Computed values

Formula  Symmetry  Case  Theory  Result
tetragonal Zn2MnSrBaAs2O2  I4mm, no. 107  -  WC  net magnetization 0.54 μB/atom
orthorhombic Sc10Sb3P5Te2  Amm2, no. 38  -  MACE-MPA-0 (machine-learned potential)  bulk elastic modulus 74 GPa
rhombohedral Al2Ga3InN6  R3, no. 146  biaxially strained by -3% in the (11-20) plane, cell otherwise fixed  HSE06@PBE  calculated Eg^dir 3.602 eV
hexagonal ordered NaSe0.5S0.5  P63mc, no. 186  (10-10) biaxial strain, ε = +0.8%  LDA  electron effective mass m* 0.30 mₑ
GeSb4STe6  P-3m1  -  rev-vdW-DF2  ΔEf -0.16 eV atom⁻¹
monoclinic C4H4As8  P21/c, no. 14  -  rVV10  hole effective mass mh* harmonically averaged over directions 0.950 mₑ
orthorhombic TiUCsTe5  Pmma, no. 51  biaxially strained by +2.4% in the (001) plane, cell otherwise fixed  r2SCAN  net magnetization 0.26 μB/atom
monoclinic MgBa5  C2/m, no. 12  -  r2SCAN+D3(BJ)  ΔEf 0.02 eV atom⁻¹